Calculated properties

Task: estimate the optB88-vdW result for the (110) face of zinc blende CdO (7.3 Å film).
Answer: theoretical smallest direct gap 0.634 eV
Measurements on bulk CdO (rocksalt, Fm-3m) find a smallest direct gap of 2.3 eV (optical band gap).

Task: estimate the RPBE result for cubic PdSe2 in Pa-3, no. 205.
Answer: mean density of states in a window of roughly ±0.4 eV centred on EF 0.556 states/eV per atom

Task: estimate the DFT-r2SCAN result for an atomically thin sheet of SnSe.
Answer: IP 4.26 eV

Task: estimate the DFT-PBEsol result for Ag substituting for Cu (site 1 of 7) in CaHfCu7Hg3 in Pm (14.3% Ag).
Answer: cell parameter a 5.125 Å, cell length b 4.120 Å, unit cell dimension c 9.663 Å, doped-site bond distance d_avg, averaged over the 10 nearest neighbours 2.780 Å and volume change per atom 3.445 %

Task: estimate the DFT-r2SCAN result for rock salt SrS in Fm-3m, no. 225.
Answer: maximum zone-centre phonon frequency ω_max of the modelled cell 222.9 1/cm

Task: estimate the DFT (LDA) result for a (0001) surface slab of In3Ag2 (about 12 Å thick, with Sn for the outermost In).
Answer: E_vac − EF 4.38 eV

Q: What does r2SCAN+D3(BJ) give for the (100) surface of GaAl2As3 in I-4m2 (6.0 Å film)?
A: The EA is 4.98 eV.

Q: What does DFT-PBEsol give for an Au-on-Mg substitution (site 2 of 2) in rhombohedral ordered MgGe0.5Si0.5O3 in R3, no. 146 (1 in 8)?
A: The theoretical width of the largest electronic gap close to EF is 2.172 eV and the theoretical electronic gap between occupied and empty levels is 0.000 eV.

Task: estimate the DFT-PBEsol result for orthorhombic ordered Ta0.5Nb0.5TiO4 in Pmmm, no. 47.
Answer: magnetic moment per atom 0.05 μ_B/atom

Q: What does DFT (LDA) give for an atomically thin sheet of rhombohedral MoSeTe in R3m, no. 160 (2 layers)?
A: The cleaving energy is 0.34 J m⁻².

Q: What does DFT-PBEsol give for the (100) face of orthorhombic ordered In0.5Ga0.5Sb in Pmn21, no. 31 (8.9 Å film)?
A: The surface formation energy is 0.40 J m⁻².

Q: What does DFT-PBEsol give for orthorhombic ordered Cd0.5Zn0.5F2 in Cmmm, no. 65?
A: The cell parameter a is 6.954 Å, the cell length b is 7.005 Å, the unit cell dimension c is 3.301 Å, the volumetric mass density is 5.242 g cm⁻³, the mean nearest-neighbor separation is 2.062 Å and the closest atom–atom distance is 1.993 Å.

Task: estimate the DFT-PBEsol result for a neutral Al vacancy in Zr2Al in I4/mcm (under -0.8% of biaxial strain in the (001) plane, 24-atom cell).
Answer: mean density of states in a window of roughly ±0.4 eV centred on EF 1.071 states/eV per atom

Task: estimate the PBE0@PBE result for an atomically thin sheet of rhombohedral ZnSnS2 in R3m, no. 160 (1 layer).
Answer: theoretical band gap 3.10 eV

Task: estimate the DFT-PBEsol result for a Pd-on-Ti substitution in orthorhombic ordered Hf0.5Ti0.5O2 in Pmma, no. 51 (25% Pd).
Answer: cell parameter a 3.902 Å, cell length b 3.897 Å, unit cell dimension c 9.968 Å, doped-site bond distance d_avg, averaged over the 6 nearest neighbours 1.999 Å and volume change per atom 0.574 %

Q: What does DFT-PBEsol give for Li3Fe3TeO8 in R-3m (remark: doubtful)?
A: The mean density of states in a window of roughly ±0.4 eV centred on EF is 0.398 states/eV per atom and the spin polarisation of the electronic states near the Fermi level is -86.27 %.